{"compound": "unpassivated Si(100) reconstructed into asymmetric dimers with p(2×2) periodicity", "system": "band of the rock of CH3 bonded to N (mixed with the antisymmetric N-C stretch of CH3 bonded to N; the 3rd highest in wavenumber of 3 such; 2 modes per cell) at the reacting site after the step HfCp(NMe2)3 → Hf(C5H5)(NMe2)2* + NMe2*, slab model with a cell area of 1.2 nm²", "method": "r²SCAN+rVV10", "remark": "the product may have lower forms", "lowest harmonic normal-mode frequency within the band [cm⁻¹]": 1062, "harmonic wavenumber of the highest mode in the band [cm⁻¹]": 1067}